Relaxed structures from a DFT study of HCl adsorbed on Si-terminated TaSi2(10-12) precovered with 9.2 Cl per nm²

They can include metastable forms and reference structures, such as a clean host or a free molecule. Learned potentials proposed many of the starting structures, and made any amorphous part.

A slab (Cl15HSi60Ta27), relaxed in rev-vdW-DF2 with the first 45 atoms held:
103
Lattice="14.3049 0 0 -4.6427 10.6756 0 0 0 25" pbc="T T F"
Si 10.787 1.638 6
Si 6.519 2.264 6.038
Si -0.298 5.197 6
Si 9.74 5.822 6.038
Si 2.923 8.755 6
Si -1.344 9.381 6.038
Si 13.721 0.529 6.488
Si 2.636 4.087 6.488
Si 5.857 7.646 6.488
Ta 8.317 0.564 6.88
Si 4.068 1.101 6.86
Ta 11.538 4.123 6.88
Si 7.289 4.66 6.86
Ta 0.454 7.681 6.88
Si 10.509 8.218 6.86
Ta 0.257 3.004 7.31
Ta 3.478 6.563 7.31
Ta 6.698 10.121 7.31
Ta 1.67 0.107 7.74
Ta 4.891 3.665 7.74
Ta 8.112 7.224 7.74
Si 9.069 3.049 7.759
Si -2.015 6.607 7.759
Si 1.205 10.166 7.759
Si 12.182 1.921 8.132
Si 1.098 5.48 8.132
Si 4.319 9.038 8.132
Si 6.761 2.045 8.581
Si 2.493 2.671 8.62
Si 9.981 5.604 8.581
Si 5.714 6.229 8.62
Si -1.103 9.162 8.581
Si 8.935 9.788 8.62
Si 9.695 0.936 9.069
Si -1.389 4.494 9.069
Si 1.831 8.053 9.069
Si 0.042 1.508 9.442
Si 3.263 5.067 9.442
Si 6.483 8.625 9.442
Ta 4.291 0.971 9.461
Ta 7.512 4.53 9.461
Ta 10.733 8.088 9.461
Ta 10.536 3.411 9.891
Ta -0.548 6.97 9.891
Ta 2.672 10.528 9.891
Ta 11.943 0.515 10.303
Si 5.053 3.438 10.304
Ta 0.853 4.067 10.295
Si 8.266 7.021 10.312
Ta 4.089 7.612 10.323
Si -2.781 10.572 10.338
Si 8.183 2.31 10.685
Si 11.35 5.878 10.681
Si 0.311 9.435 10.688
Si 2.705 2.437 11.119
Si 4.901 10.208 11.146
Si 1.701 6.649 11.207
Si 9.15 9.594 11.235
Si 12.803 3.068 11.333
Si 5.888 5.987 11.264
Si 5.711 1.339 11.695
Si 8.892 4.931 11.696
Si -2.22 8.504 11.769
Ta 6.733 8.562 11.936
Ta 0.362 1.412 12.023
Ta 3.488 4.893 11.985
Si -0.856 5.465 12.034
Si 10.348 1.995 12.148
Si 2.459 9.047 12.174
Ta 6.543 3.756 12.394
Ta 9.744 7.362 12.387
Ta 3.39 0.222 12.455
Ta 7.988 0.868 12.824
Ta 0.06 7.985 12.796
Si 11.933 0.376 12.941
Ta 11.107 4.477 12.854
Si 4.446 7.862 12.888
Si 4.16 2.662 13.188
Si 1.16 5.284 13.156
Si 7.375 6.351 13.25
Si -3.676 9.941 13.262
Si 8.758 3.254 13.609
Si -2.253 6.769 13.641
Si 1.773 3.027 13.669
Si 1.064 10.302 13.697
Si 5.253 9.946 13.802
Si 13.45 1.608 14.248
Cl 4.051 6.167 14.185
Cl 9.423 8.634 14.624
Cl 5.562 3.247 14.807
Cl 12.621 3.562 14.801
Cl -2.091 10.248 14.841
Cl 1.018 6.859 14.859
Cl 9.717 4.547 15.069
Cl 8.362 1.653 15.254
Cl 7.078 6.401 15.336
Cl -2.181 6.948 15.74
Cl 1.946 3.137 15.781
Cl 1.157 10.225 15.794
Cl 5.58 9.555 15.854
Cl 13.649 0.864 16.164
H 10.491 1.008 17.28
Cl 10.62 2.028 18.073

A slab (Cl15HSi60Ta27), relaxed in rev-vdW-DF2 with the first 45 atoms held:
103
Lattice="14.3049 0 0 -4.6427 10.6756 0 0 0 25" pbc="T T F"
Si 10.787 1.638 6
Si 6.519 2.264 6.038
Si -0.298 5.197 6
Si 9.74 5.822 6.038
Si 2.923 8.755 6
Si -1.344 9.381 6.038
Si 13.721 0.529 6.488
Si 2.636 4.087 6.488
Si 5.857 7.646 6.488
Ta 8.317 0.564 6.88
Si 4.068 1.101 6.86
Ta 11.538 4.123 6.88
Si 7.289 4.66 6.86
Ta 0.454 7.681 6.88
Si 10.509 8.218 6.86
Ta 0.257 3.004 7.31
Ta 3.478 6.563 7.31
Ta 6.698 10.121 7.31
Ta 1.67 0.107 7.74
Ta 4.891 3.665 7.74
Ta 8.112 7.224 7.74
Si 9.069 3.049 7.759
Si -2.015 6.607 7.759
Si 1.205 10.166 7.759
Si 12.182 1.921 8.132
Si 1.098 5.48 8.132
Si 4.319 9.038 8.132
Si 6.761 2.045 8.581
Si 2.493 2.671 8.62
Si 9.981 5.604 8.581
Si 5.714 6.229 8.62
Si -1.103 9.162 8.581
Si 8.935 9.788 8.62
Si 9.695 0.936 9.069
Si -1.389 4.494 9.069
Si 1.831 8.053 9.069
Si 0.042 1.508 9.442
Si 3.263 5.067 9.442
Si 6.483 8.625 9.442
Ta 4.291 0.971 9.461
Ta 7.512 4.53 9.461
Ta 10.733 8.088 9.461
Ta 10.536 3.411 9.891
Ta -0.548 6.97 9.891
Ta 2.672 10.528 9.891
Ta 11.943 0.516 10.304
Si 5.054 3.437 10.305
Ta 0.854 4.067 10.296
Si 8.265 7.022 10.312
Ta 4.089 7.611 10.321
Si -2.781 10.573 10.338
Si 8.184 2.309 10.686
Si 11.35 5.879 10.68
Si 0.312 9.435 10.689
Si 2.704 2.437 11.12
Si 4.901 10.208 11.146
Si 1.7 6.648 11.207
Si 9.15 9.595 11.236
Si 12.802 3.068 11.334
Si 5.888 5.985 11.262
Si 5.712 1.338 11.695
Si 8.892 4.932 11.694
Si -2.219 8.505 11.769
Ta 6.731 8.561 11.936
Ta 0.362 1.413 12.024
Ta 3.488 4.892 11.985
Si -0.855 5.466 12.034
Si 10.347 1.998 12.147
Si 2.461 9.048 12.176
Ta 6.546 3.754 12.396
Ta 9.744 7.363 12.387
Ta 3.391 0.222 12.456
Ta 7.989 0.868 12.823
Ta 0.062 7.987 12.796
Si 11.922 0.373 12.945
Ta 11.106 4.481 12.853
Si 4.444 7.849 12.881
Si 4.16 2.663 13.188
Si 1.159 5.282 13.157
Si 7.373 6.351 13.247
Si -3.675 9.943 13.263
Si 8.764 3.259 13.617
Si -2.25 6.772 13.639
Si 1.772 3.026 13.672
Si 1.066 10.305 13.698
Si 5.241 9.932 13.8
Si 13.441 1.607 14.247
Cl 4.048 6.163 14.187
Cl 9.43 8.63 14.623
Cl 5.568 3.239 14.807
Cl 12.613 3.565 14.799
Cl -2.092 10.253 14.844
Cl 1.019 6.862 14.859
Cl 9.716 4.586 15.066
Cl 8.41 1.679 15.257
Cl 7.066 6.397 15.331
Cl -2.18 6.958 15.736
Cl 1.943 3.131 15.784
Cl 1.168 10.239 15.795
Cl 5.506 9.536 15.857
Cl 13.622 0.869 16.167
H 7.542 8.761 17.256
Cl 8.412 8.45 18.166

A slab (Cl15HSi60Ta27), relaxed in rev-vdW-DF2 with the first 45 atoms held:
103
Lattice="14.3049 0 0 -4.6427 10.6756 0 0 0 25" pbc="T T F"
Si 10.787 1.638 6
Si 6.519 2.264 6.038
Si -0.298 5.197 6
Si 9.74 5.822 6.038
Si 2.923 8.755 6
Si -1.344 9.381 6.038
Si 13.721 0.529 6.488
Si 2.636 4.087 6.488
Si 5.857 7.646 6.488
Ta 8.317 0.564 6.88
Si 4.068 1.101 6.86
Ta 11.538 4.123 6.88
Si 7.289 4.66 6.86
Ta 0.454 7.681 6.88
Si 10.509 8.218 6.86
Ta 0.257 3.004 7.31
Ta 3.478 6.563 7.31
Ta 6.698 10.121 7.31
Ta 1.67 0.107 7.74
Ta 4.891 3.665 7.74
Ta 8.112 7.224 7.74
Si 9.069 3.049 7.759
Si -2.015 6.607 7.759
Si 1.205 10.166 7.759
Si 12.182 1.921 8.132
Si 1.098 5.48 8.132
Si 4.319 9.038 8.132
Si 6.761 2.045 8.581
Si 2.493 2.671 8.62
Si 9.981 5.604 8.581
Si 5.714 6.229 8.62
Si -1.103 9.162 8.581
Si 8.935 9.788 8.62
Si 9.695 0.936 9.069
Si -1.389 4.494 9.069
Si 1.831 8.053 9.069
Si 0.042 1.508 9.442
Si 3.263 5.067 9.442
Si 6.483 8.625 9.442
Ta 4.291 0.971 9.461
Ta 7.512 4.53 9.461
Ta 10.733 8.088 9.461
Ta 10.536 3.411 9.891
Ta -0.548 6.97 9.891
Ta 2.672 10.528 9.891
Ta 11.943 0.515 10.302
Si 5.054 3.438 10.305
Ta 0.853 4.066 10.294
Si 8.266 7.021 10.312
Ta 4.089 7.612 10.323
Si -2.78 10.573 10.339
Si 8.184 2.309 10.687
Si 11.35 5.879 10.681
Si 0.311 9.436 10.688
Si 2.704 2.436 11.12
Si 4.9 10.208 11.147
Si 1.7 6.646 11.206
Si 9.149 9.595 11.236
Si 12.803 3.068 11.334
Si 5.888 5.986 11.263
Si 5.712 1.338 11.694
Si 8.892 4.932 11.695
Si -2.22 8.505 11.769
Ta 6.732 8.561 11.935
Ta 0.362 1.413 12.025
Ta 3.488 4.891 11.985
Si -0.854 5.465 12.034
Si 10.348 1.997 12.149
Si 2.459 9.046 12.172
Ta 6.545 3.754 12.397
Ta 9.744 7.363 12.388
Ta 3.393 0.22 12.457
Ta 7.988 0.868 12.825
Ta 0.061 7.986 12.794
Si 11.929 0.373 12.939
Ta 11.106 4.48 12.853
Si 4.445 7.854 12.888
Si 4.16 2.662 13.189
Si 1.16 5.288 13.161
Si 7.373 6.352 13.252
Si -3.674 9.943 13.264
Si 8.763 3.256 13.615
Si -2.25 6.771 13.638
Si 1.772 3.029 13.67
Si 1.07 10.301 13.7
Si 5.247 9.939 13.797
Si 13.444 1.607 14.248
Cl 4.05 6.157 14.179
Cl 9.425 8.635 14.626
Cl 5.566 3.241 14.808
Cl 12.614 3.563 14.8
Cl -2.089 10.253 14.845
Cl 1.023 6.853 14.85
Cl 9.715 4.579 15.067
Cl 8.401 1.674 15.26
Cl 7.063 6.407 15.337
Cl -2.172 6.956 15.737
Cl 1.943 3.141 15.782
Cl 1.18 10.21 15.796
Cl 5.622 9.591 15.852
Cl 13.623 0.871 16.17
H 4.141 8.054 17.006
Cl 3.498 7.11 17.628

A slab (Cl15HSi60Ta27), relaxed in rev-vdW-DF2 with the first 45 atoms held:
103
Lattice="14.3049 0 0 -4.6427 10.6756 0 0 0 25" pbc="T T F"
Si 10.787 1.638 6
Si 6.519 2.264 6.038
Si -0.298 5.197 6
Si 9.74 5.822 6.038
Si 2.923 8.755 6
Si -1.344 9.381 6.038
Si 13.721 0.529 6.488
Si 2.636 4.087 6.488
Si 5.857 7.646 6.488
Ta 8.317 0.564 6.88
Si 4.068 1.101 6.86
Ta 11.538 4.123 6.88
Si 7.289 4.66 6.86
Ta 0.454 7.681 6.88
Si 10.509 8.218 6.86
Ta 0.257 3.004 7.31
Ta 3.478 6.563 7.31
Ta 6.698 10.121 7.31
Ta 1.67 0.107 7.74
Ta 4.891 3.665 7.74
Ta 8.112 7.224 7.74
Si 9.069 3.049 7.759
Si -2.015 6.607 7.759
Si 1.205 10.166 7.759
Si 12.182 1.921 8.132
Si 1.098 5.48 8.132
Si 4.319 9.038 8.132
Si 6.761 2.045 8.581
Si 2.493 2.671 8.62
Si 9.981 5.604 8.581
Si 5.714 6.229 8.62
Si -1.103 9.162 8.581
Si 8.935 9.788 8.62
Si 9.695 0.936 9.069
Si -1.389 4.494 9.069
Si 1.831 8.053 9.069
Si 0.042 1.508 9.442
Si 3.263 5.067 9.442
Si 6.483 8.625 9.442
Ta 4.291 0.971 9.461
Ta 7.512 4.53 9.461
Ta 10.733 8.088 9.461
Ta 10.536 3.411 9.891
Ta -0.548 6.97 9.891
Ta 2.672 10.528 9.891
Ta 11.943 0.516 10.303
Si 5.054 3.438 10.305
Ta 0.854 4.067 10.296
Si 8.265 7.022 10.312
Ta 4.089 7.61 10.32
Si -2.781 10.573 10.338
Si 8.183 2.309 10.686
Si 11.35 5.879 10.68
Si 0.312 9.436 10.69
Si 2.704 2.437 11.121
Si 4.901 10.208 11.146
Si 1.7 6.647 11.207
Si 9.148 9.595 11.234
Si 12.802 3.067 11.334
Si 5.888 5.986 11.264
Si 5.71 1.339 11.692
Si 8.892 4.933 11.694
Si -2.218 8.504 11.769
Ta 6.731 8.561 11.935
Ta 0.36 1.413 12.024
Ta 3.488 4.892 11.985
Si -0.854 5.465 12.034
Si 10.346 1.998 12.149
Si 2.462 9.046 12.175
Ta 6.546 3.754 12.396
Ta 9.744 7.363 12.387
Ta 3.391 0.222 12.458
Ta 7.986 0.867 12.822
Ta 0.064 7.986 12.797
Si 11.92 0.372 12.944
Ta 11.106 4.48 12.853
Si 4.446 7.851 12.881
Si 4.16 2.663 13.188
Si 1.159 5.277 13.156
Si 7.374 6.351 13.251
Si -3.679 9.941 13.258
Si 8.764 3.256 13.617
Si -2.251 6.771 13.637
Si 1.771 3.023 13.676
Si 1.067 10.305 13.697
Si 5.24 9.934 13.809
Cl 4.049 6.164 14.186
Si 13.442 1.601 14.25
Cl 9.427 8.635 14.624
Cl 5.569 3.237 14.808
Cl 12.613 3.56 14.8
Cl -2.095 10.264 14.838
Cl 1.02 6.868 14.86
Cl 9.718 4.586 15.066
Cl 8.415 1.679 15.256
Cl 7.07 6.407 15.335
Cl -2.173 6.969 15.731
Cl 1.949 3.12 15.787
Cl 5.536 9.536 15.842
Cl 1.192 10.235 15.813
Cl 13.625 0.864 16.17
H -0.694 9.829 17.45
Cl -1.589 9.78 18.389
